DFT (r2SCAN) run on alpha-quartz GeO2 [P3121], Al on Ge's site next to P on Ge's site, charge 0, C1 symmetry finished: mean distance from P to 4 O neighbours (for the defect's P) = 1.540 Å, mean distance from Al to 3 O neighbours (for the defect's Al) = 1.734 Å, net spin moment = 0 μB